compound	symmetry	functional	result
GdFe<sub>2</sub>Ge<sub>2</sub>	I4/mmm	r2SCAN meta-GGA	D<sub>calc</sub> 8.14 g cm⁻³; energy relative to competing phases -22 meV/atom; cohesive energy E<sub>c</sub> 4.67 eV atom⁻¹; Fermi-level density of states 0.34 per eV per atom
PtTe<sub>5</sub>	P2<sub>1</sub>/m	r2SCAN meta-GGA	D<sub>calc</sub> 7.56 g cm⁻³; cohesive energy E<sub>c</sub> 3.01 eV atom⁻¹; Fermi-level density of states 0.174 per eV per atom